First-principles data

With HSE06 ΔSCF on r2SCAN+rVV10 geometries, we obtain for a C atom (in C6H18N3Zr; bonded to 3 H and N; one of 6 alike) of the adsorbed product of the step O-H* + Zr(NMe2)4 → O-Zr(NMe2)3* + HNMe2 on α-cristobalite SiO2(101) with 4.9 single silanols per nm² (coverage 0.61 per nm²) (remark: not checked against measurements; the product may have lower forms) a C 1s core-level shift relative to C bonded to 3 H and N in gas-phase Zr(NMe2)4 of -0.31 eV.